Al5Sc4Mg in No. 123, (110) surface plane, 4.5 Å film by LDA (remark: doubtful: it includes the strain energy of another functional's geometry) => surface energy 1.30 J/m²
Y2Cu2O5 in C2/m, (100) surface, 17.2 Å film by r2SCAN+D3(BJ) => surface energy 1.01 J/m²
Cu2Pt in No. 141, (001) surface plane, 5.6 Å film by r²SCAN => surface energy 1.90 J/m²
ZnLi2Si in No. 194, (0001) surface plane, 12.2 Å film by r2SCAN+D3(BJ) (remark: doubtful: it includes the strain energy of another functional's geometry) => surface energy 0.60 J/m²
Sn4PSe3 in No. 139, (100) surface plane, 11.6 Å film by HISS (remark: doubtful: it includes the strain energy of another functional's geometry) => surface energy 0.15 J/m²
Na2PtS2 in Immm, (010) surface, 9.9 Å film by GGA-PBEsol => surface energy 0.52 J/m²
W2Ta2C3Si in No. 12, (010) surface plane, 4.6 Å film by HSE (remark: doubtful: it includes the strain energy of another functional's geometry) => surface energy 2.62 J/m²
Sn4PbS5 in No. 79, (100) surface plane, 13.7 Å film by HSE => surface energy 0.06 J/m²
VPt3 in P21/m, (100) surface, 9.4 Å film by r²SCAN => surface energy 1.97 J/m²
GaRu3Sc4 in No. 166, (10-10) surface plane, 6.5 Å film by HSE (remark: doubtful: it includes the strain energy of another functional's geometry) => surface energy 2.09 J/m²
Cu2LaP2 in No. 164, (11-20) surface plane, 7.9 Å film by r2SCAN+rVV10 => surface energy 1.08 J/m²
Hf5CN4 in I4/mmm, (001) surface, 11.3 Å film by GGA-PBEsol => surface energy 1.79 J/m²
MgGdAg in P-62m, (10-10) surface, 6.6 Å film by r²SCAN (remark: not the ground state; doubtful: the cell's symmetry or starting geometry may have kept it from a lower structure) => surface energy 1.42 J/m²
Fr2TeS2 in No. 36, (110) surface plane, 19.2 Å film by r2SCAN+rVV10 (remark: doubtful: it includes the strain energy of another functional's geometry) => surface energy 0.27 J/m²
MnCrSb2O8 in No. 65, (100) surface plane, 9.6 Å film by PET-OMat-S (machine-learned potential) (remark: not the ground state) => surface energy 1.50 J/m²
ZnAuRh2Ba4 in No. 187, (11-20) surface plane, 6.8 Å film by r2SCAN+rVV10 => surface energy 0.67 J/m²
ZnHg2Te3 in No. 9, (010) surface plane, 13.5 Å film by HSE => surface energy 0.19 J/m²
Bi2AgNi in No. 164, (11-20) surface plane, 12.9 Å film by vdW-DF-cx (remark: doubtful: it includes the strain energy of another functional's geometry) => surface energy 0.89 J/m²
In3Al2As4Sb in Imm2, (010) surface, 8.5 Å film by r2SCAN+D3(BJ) => surface energy 0.75 J/m²
NaSO2 in No. 13, (001) surface plane, 5.8 Å film by GGA-PBEsol => surface energy 0.17 J/m²
InAl2BAs4 in R3m, (11-20) surface, 7.9 Å film by r2SCAN+D3(BJ)-ATM (remark: doubtful: it includes the strain energy of another functional's geometry) => surface energy 0.61 J/m²
Ni2W in No. 191, (10-10) surface plane, 10.5 Å film by PBEsol+SOC => surface energy 3.00 J/m²
CuMgP in No. 186, (11-20) surface plane, 3.9 Å film by LDA (remark: doubtful: it includes the strain energy of another functional's geometry) => surface energy 1.27 J/m²
FePd2Zn in P4/mmm, (110) surface, 3.9 Å film by SevenNet-l3i5 (machine-learned potential) => surface energy 1.29 J/m²